* loss of one Cl atom from adsorbed RhCl3 to the Rh(111) surface, leaving RhCl2* and Cl*, at an oxygen precoverage of 9.9 atoms per nm², slab cell with a surface area of 1.01 nm²: rev-vdW-DF2 (remark: this method puts whole depositions too far uphill; the layer rearranges into a higher form than its reference, and a lower one may exist; the search may have missed a lower arrangement of the layer) ΔE of reaction with adsorbates at infinite separation 0.36 eV
* Y-for-Ni substitution in amorphous Ni50Ta50, mean of the per-site values: PBEsol on r2SCAN geometries (remark: not checked against measurements; a learned potential made the glass; some hops differ from the host atom's; only 1 site gave a value; sites were chosen for an easy hop of the host's atom) attractive interaction energy with a neighbouring Ni vacancy (negative if repulsive) 0.05 eV
* F⁻-induced Si–N bond scission in Si(NH2)2(OH)-NHSiH3 (a cluster representing silicon nitride) in water, no further explicit waters, etchant at 1 mol/L, associative path: DLPNO-CCSD(T)/CBS//B3LYP-D4 plus ωB97M-V/SMD solvation (remark: this method missed its lab check; the change with temperature is unreliable; with so few waters the barrier may be far off; ωB97M-V's Si-N barriers are far below those from measured etch rates) log10 of the reaction rate per bond in 1/s from the Eyring equation at 80 °C with 1 M etchant 2.3
* pristine β-Ga2O3(010), surface O atom (bonded to Ga, and to Si of the adsorbate; 0.5 Å above the adsorbate-free surface's top heavy atom) beside reacted Si2Cl6 (split into Cl4Si2 (on O) and 2 × Cl (on Ga)), coverage = 0.73/nm2: r2SCAN ΔSCF on r2SCAN+rVV10 geometries (remark: its lab check passed, but had no case like this; the surface is metastable, as it has a lower form; other products may be lower) O 1s core ionization energy (relative to the vacuum level of the surface with no adsorbate, calibrated using one experimental peak) 537.15 eV, E_B(O 1s) − E_B(substrate O 1s) 0.81 eV, O 1s CLS in the initial-state approximation, relative to the substrate peak 0.63 eV, O 1s XPS shift due to final-state effects, measured from the substrate's own peak 0.18 eV
* regular As-As bond with an added N atom near the Al2O3/As-terminated In0.5Ga0.5As(001) interface, d = 1.2 Å into In0.5Ga0.5As, interface 1: upper As-term. In0.5Ga0.5As(001)/Al2O3: HSE06 (remark: one site in one model) net spin moment of the cell at charge -1 0.00 μ_B, nearest-neighbor distance of the N atom, to As, charge state -1 1.744 Å, IAO charge on the nitrogen atom (q = -1) -1.01 e
* 4H-SiC (space group P63mc, #186), Al–F complex (Al(Si)–F(i)), 4H host, defect of charge 0 at the Si site having 4 C atoms between 1.88 and 1.89 Å away: r2SCAN (remark: such values missed their lab check) C 1s binding energy shift relative to defect-free bulk in the initial-state approximation (single atom 2.0 Å from the defect centre) -0.96 eV, ΔE_B(C 1s) relative to the perfect crystal (initial state, mean of 2 atoms 2.2 Å from the defect centre) -0.77 eV, C 1s binding energy shift relative to defect-free bulk in the initial-state approximation (single atom 2.3 Å from the defect centre) 1.82 eV, Si 2p binding energy shift relative to defect-free bulk in the initial-state approximation (single atom 2.9 Å from the defect centre) -0.12 eV, ΔE_B(Si 2p) relative to the perfect crystal (initial state, mean of 2 atoms 3.1 Å from the defect centre) 0.04 eV, Si 2p binding energy shift from the defect-free crystal in the initial-state approximation, for one atom 3.2 Å from the defect centre (lower value of 2 site types at this distance) -0.21 eV
* oxidative addition RhCl3(g) + CH3CH2I(g) → Rh(C2H5)Cl3I(g): ωB97M-V//ωB97X-D3(BJ) (remark: this method missed its lab check on activation energies; a ground state's spin is unsure; backside and radical paths weren't searched) enthalpy of activation at 298 K (singlet pathway, from separated reactants) 41.5 kJ mol⁻¹
* gaseous ReO3H, name: hydridotrioxorhenium: G0W0@ωB97X-D3(BJ)//ωB97X-D3(BJ) (remark: not checked against measurements) E_B of occupied level 7 (numbered from the HOMO, degenerate levels grouped) 29.7 eV, E_B of occupied level 8 (numbered from the HOMO, degenerate levels grouped) 30.4 eV
* wurtzite GaN (space group P63mc), interstitial Be, charge +2, atom: Be with 3 N at 1.68 Å and 6 Ga at 2.26 to 2.60 Å, part of the defect: HSE06 ΔSCF on r2SCAN geometries (remark: such values missed their lab check, which had only other elements) Be 1s core-level shift with respect to Be_Ga in the -1 charge state 2.86 eV
* pristine Cu(110), band of the symmetric N-C stretch of CH3 bonded to N (one mode per cell) at the reacting site after the step SiMe3(NMe2) → SiMe3* + NMe2*, 1.1 nm² per periodic cell: PBEsol (remark: the product may have lower forms) mean length of the bonds involved in the stretch 1.457 Å
* Ti on Al's site in a stack of amorphous Al2O3 between Ru(0001) electrodes, 2.3 Å from the electrode's outer plane at interface 1, at a site bonded to 3 O + 2 Ru, 10.5×10¹³ per cm²: LAK (remark: one site in one model; another form of the defect shifts it differently; only its sign was checked against measurements) change in the barrier to electrons at the gate electrode (positive when the effective work function goes up) -0.15 eV
* glassy ZnSnO3, reaction Zn-O + HCl → Zn-Cl + H-O of one molecule with one Zn-O bond, one scissile bond of 2.01 Å picked for a low-energy TS, attacked Zn centre bearing 4 O, departing O bearing 2 Sn and 1 Zn at 98° and 132° to the scissile bond: r2SCAN+rVV10 (remark: a learned potential made the glass; other bonds change too; the molecule falls apart with no barrier; includes a lasting rearrangement of the glass) ZPVE contribution to the reaction energy ΔE_r (w.r.t. the gas-phase reactant and guest-free glass) 0.16 eV